First-principles data

crystal; space group; case; method; remark; result
SrCuSb; P6₃/mmc, #194; sulfur-on-antimony substitution, 1 in 8; PBEsol; doubtful; electronic DOS in a window of about ±0.4 eV centered on the Fermi energy 0.263 states/eV per atom
Ta₂WMo₂; I4mm, #107; -; PBEsol; -; "electronic DOS in a window of about ±0.4 eV centered on the Fermi energy 0.512 states/eV per atom; G_VRH 108.9 GPa; Young's modulus (Voigt–Reuss–Hill average) 287.1 GPa; elastic constant C11 454.0 GPa; elastic constant C12 162.4 GPa; elastic constant C13 172.1 GPa"
ullmannite-type PdSbS; P213; Pb substituting for Sb, 1 in 8; r2SCAN; -; electronic DOS in a window of about ±0.4 eV centered on the Fermi energy 0.383 states/eV per atom
ordered Ta₀.₅Nb₀.₅WSe₃S; Pm, #6; -; rev-vdW-DF2; -; electronic DOS in a window of about ±0.4 eV centered on the Fermi energy 0.351 states/eV per atom
Ru₂Ir₅Co₅; P3m1, #156; platinum-on-iridium substitution (site 1 of 5), 20% Pt; LDA; -; "electronic DOS in a window of about ±0.4 eV centered on the Fermi energy 1.218 states/eV per atom; spin polarization ratio near the Fermi energy -8.61 %; M_tot per cell 6.895 μ_B; max. atomic spin moment ms 1.671 μ_B"
SrAg4PSb; R3m; -; LAK; -; electronic DOS in a window of about ±0.4 eV centered on the Fermi energy 0.117 states/eV per atom
NbMoS₄; Cm, #8; tantalum-on-niobium substitution, 25% Ta; PBEsol; doubtful; electronic DOS in a window of about ±0.4 eV centered on the Fermi energy 0.425 states/eV per atom
delta-AuSn; P63/mmc; -; TPSS; doubtful; electronic DOS in a window of about ±0.4 eV centered on the Fermi energy 0.317 states/eV per atom